- Li$_{3}$PaI$_{7}$ in Cm: r2SCAN+rVV10 mean electron effective mass 18.00 electron masses